Computed values

HfO2 (hafnium dioxide) (Pca21), biaxially strained by +1.2% in the (001) plane | PBEsol | average electron effective mass: 1.78 m_0